First-principles data

Zr3RhN in Cmcm, (110) surface, 12.5 Å film by PET-MAD-S 1.6 (machine-learned potential) → surface formation energy 2.2 J/m2
Zr₆NiGa₂ in P-62m, hexagonal by r2SCAN+rVV10 → D(E) averaged from about 0.4 eV below to about 0.4 eV above E_F 0.999 states/eV per atom